We ran rev-vdW-DF2 on CH2CO on the (10-11) surface of ruthenium and found that its d_min(C–Ru), adsorbate C to surface Ru is 2.05 Å, its d_min(O–Ru), adsorbate O to surface Ru is 2.10 Å, its maximum C-H bond length within the adsorbate is 1.10 Å, its r(C–C) within the adsorbate is 1.42 Å and its r(C–O) within the adsorbate is 1.37 Å.